Computed values

MS-B86bl predicts that the point defect Hg_i⁰ in RbLiHgF6 in P312 (27-atom host supercell) has a density of states within about 0.4 eV of the Fermi energy of 0.432 states/eV per atom.